Calculated properties

Ru3O4 in P21/c / DFT (r2SCAN) / net magnetic moment: 0.00 μB/atom